Formula & Case & Theory & Remark & Result \\
\hline
amorphous oxide with a metal composition of In:Ga:Zn = 5:1:6 & Zn atom (bonded to 4 O; 3.15 Å from the defect) at an O vacancy with one H 3.2 Å away (charge -1; as H on metal; the missing O was bonded to 1 In, 1 Ga and 1 Zn; the metals nearest to the vacant site are In at 1.7 Å, In at 2.0 Å, In at 2.3 Å, Zn at 2.3 Å and Zn at 3.7 Å) & HSE06 on r²SCAN geometries & such values missed their lab check; a learned potential made the glass; the structure isn't a minimum in HSE06; metals trap two of the electrons, and in HSE06 such forms are almost never as stable as charge +1 & quadrupole coupling C_Q of ⁶⁷Zn 42.3 MHz \\
amorphous InZnO_x (In/Zn = 1/2) & Zn atom (bonded to 4 O; 2.78 Å from the defect) at interstitial H (charge -1; as H on metal; nearest metals Zn at 1.8 Å, In at 2.0 Å, Zn at 2.8 Å, Zn at 3.0 Å and In at 3.0 Å) & DFT (r2SCAN) & such values missed their lab check; a learned potential made the glass; usually not the lowest form at this charge & quadrupole coupling C_Q of ⁶⁷Zn 15.6 MHz; field-gradient asymmetry η 0.56 \\
amorphous oxide with a metal composition of In:Ga:Zn = 2:1:3 & Zn atom (bonded to 4 O at 1.95 to 2.04 Å), defect-free, melt-quenched sample 7 & r²SCAN with semicore states & such values missed their lab check; a learned potential made the glass & quadrupole coupling C_Q of ⁶⁷Zn -13.0 MHz \\
amorphous GaZnO_x (Ga/Zn = 1/1) & Zn atom (bonded to 4 O; 2.93 Å from the defect) at an O vacancy holding one H (charge -1; as H on metal; the missing O was bonded to 2 Ga and 1 Zn; nearest metals Ga at 1.2 Å, Ga at 1.7 Å, Zn at 2.7 Å, Ga at 3.5 Å and Zn at 3.6 Å) & LAK on r²SCAN geometries & such values missed their lab check; a learned potential made the glass; metals trap two of the electrons & quadrupole coupling C_Q of ⁶⁷Zn 18.6 MHz \\
amorphous InZnO_x (In/Zn = 1/3) & Zn atom (bonded to 4 O; 3.08 Å from the defect) at interstitial H (charge +1; as a hydroxyl; nearest metals Zn at 2.3 Å, Zn at 2.5 Å, In at 2.8 Å, In at 2.8 Å and In at 3.0 Å) & HSE06 on r²SCAN geometries & such values missed their lab check; a learned potential made the glass; includes a lasting rearrangement of the glass; the sign means little, as η is near 1 & quadrupole coupling C_Q of ⁶⁷Zn 35.3 MHz \\
amorphous oxide with a metal composition of In:Ga:Zn = 3:1:1 & Zn atom (bonded to 5 O; to 4 O without the defect; 3.70 Å from the defect) at an O vacancy holding one H (charge -1; as H on metal; the missing O was bonded to 3 In and 1 Ga; nearest metals Ga at 1.6 Å, In at 1.8 Å, In at 2.3 Å, In at 2.7 Å and In at 3.4 Å) & LAK on r²SCAN geometries & such values missed their lab check; a learned potential made the glass; metals trap two of the electrons, and in HSE06 such forms are almost never as stable as charge +1 & quadrupole coupling C_Q of ⁶⁷Zn 32.1 MHz \\
amorphous oxide with a metal composition of In:Ga:Zn = 1:1:2 & Zn atom (bonded to 3 O; 3.62 Å from the defect) at an O vacancy holding one H (charge +1; as H on metal; the missing O was bonded to 2 Ga and 1 Zn; nearest metals Ga at 1.7 Å, Zn at 2.1 Å, Ga at 2.4 Å, Zn at 3.5 Å and Zn at 3.6 Å) & HSE06 on r²SCAN geometries & such values missed their lab check; a learned potential made the glass & quadrupole coupling C_Q of ⁶⁷Zn 53.9 MHz \\
amorphous GaZnO_x (Ga/Zn = 1/2) & Zn atom (bonded to 5 O at 1.96 to 2.19 Å), defect-free, melt-quenched sample 3 & r²SCAN with semicore states & such values missed their lab check; a learned potential made the glass & quadrupole coupling C_Q of ⁶⁷Zn 13.0 MHz \\
amorphous In-Ga-Zn oxide (In:Ga:Zn = 1:3:6) & Zn atom (bonded to 5 O; 2.70 Å from the defect) at an O vacancy with one H 2.9 Å away (charge -1; as H on metal; the missing O was bonded to 1 Ga and 2 Zn; the metals nearest to the vacant site are Ga at 1.5 Å, Zn at 1.7 Å, Zn at 1.8 Å, Zn at 2.7 Å and Ga at 3.3 Å) & DFT (r2SCAN) & such values missed their lab check; a learned potential made the glass; metals trap two of the electrons, and in HSE06 such forms are almost never as stable as charge +1 & quadrupole coupling C_Q of ⁶⁷Zn 19.5 MHz; field-gradient asymmetry η 0.87 \\
amorphous GaZnO_x (Ga/Zn = 1/5) & Zn atom (bonded to 4 O; 3.98 Å from the defect) at an O vacancy (charge +2; the missing O was bonded to 1 Ga and 2 Zn; nearest metals Zn at 2.2 Å, Zn at 2.3 Å, Ga at 2.7 Å, Ga at 3.1 Å and Zn at 3.3 Å) & DFT (r2SCAN) & such values missed their lab check; a learned potential made the glass; includes a lasting rearrangement of the glass & quadrupole coupling C_Q of ⁶⁷Zn 26.7 MHz; field-gradient asymmetry η 0.74 \\
amorphous oxide with a metal composition of In:Ga:Zn = 4:2:3 & Zn atom (bonded to 5 O; 3.15 Å from the defect) at an O vacancy holding one H (charge -1; as H on metal; the missing O was bonded to 3 In and 1 Zn; nearest metals In at 2.0 Å, In at 2.0 Å, Zn at 2.3 Å, In at 2.7 Å and Zn at 3.2 Å) & DFT (r2SCAN) & such values missed their lab check; a learned potential made the glass; it may ionize in a larger cell; metals trap two of the electrons, and in HSE06 such forms are almost never as stable as charge +1; the sign means little, as η is near 1 & quadrupole coupling C_Q of ⁶⁷Zn 13.9 MHz; field-gradient asymmetry η 0.96 \\
amorphous GaZnO_x (Ga/Zn = 2/1) & Zn atom (bonded to 5 O; 2.97 Å from the defect) at an O vacancy holding one H (charge -1; as H on metal; the missing O was bonded to 2 Ga and 1 Zn; nearest metals Ga at 1.7 Å, Zn at 2.0 Å, Ga at 2.5 Å, Zn at 3.0 Å and Ga at 3.1 Å) & DFT (r2SCAN) & such values missed their lab check; a learned potential made the glass; metals trap two of the electrons & quadrupole coupling C_Q of ⁶⁷Zn -15.2 MHz; field-gradient asymmetry η 0.64 \\
amorphous InZnO_x (In/Zn = 1/5) & Zn atom (with a share of the trapped electrons; neighbours O at 1.99, 2.02 and 2.05 Å; nearest metal In at 2.74 Å; 3.77 Å from the defect) at interstitial H (charge -1; as a hydroxyl; nearest metals Zn at 2.4 Å, Zn at 2.5 Å, Zn at 2.7 Å, Zn at 2.8 Å and In at 2.8 Å) & HSE06 on r²SCAN geometries & such values missed their lab check; a learned potential made the glass; it may ionize in a larger cell; metals trap two of the electrons, and in HSE06 such forms are almost never as stable as charge +1; includes a lasting rearrangement of the glass & quadrupole coupling C_Q of ⁶⁷Zn 14.0 MHz; field-gradient asymmetry η 0.09 \\
amorphous InZnO_x (In/Zn = 2/1) & Zn atom (bonded to 5 O; 3.32 Å from the defect) at interstitial H (charge -1; as a hydroxyl; nearest metals In at 2.2 Å, In at 2.5 Å, Zn at 2.5 Å, In at 2.9 Å and Zn at 3.2 Å) & HSE06 on r²SCAN geometries & such values missed their lab check; a learned potential made the glass; it may ionize in a larger cell; metals trap two of the electrons, and in HSE06 such forms are almost never as stable as charge +1 & quadrupole coupling C_Q of ⁶⁷Zn -17.6 MHz \\
amorphous oxide with a metal composition of In:Ga:Zn = 2:1:2 & Zn atom (bonded to 4 O; 3.61 Å from the defect) at an O vacancy (charge +2; the missing O was bonded to 2 In and 1 Ga; nearest metals Ga at 2.0 Å, In at 2.2 Å, In at 2.5 Å, Ga at 3.3 Å and Zn at 3.6 Å) & HSE06 on r²SCAN geometries & such values missed their lab check; a learned potential made the glass; includes a lasting rearrangement of the glass & quadrupole coupling C_Q of ⁶⁷Zn -21.7 MHz \\
amorphous In-Ga-Zn oxide (In:Ga:Zn = 10:1:1) & Zn atom (bonded to 5 O at 2.02 to 2.27 Å), defect-free, quenched sample 6 & r²SCAN with semicore states & such values missed their lab check; a learned potential made the glass & quadrupole coupling C_Q of ⁶⁷Zn 17.7 MHz \\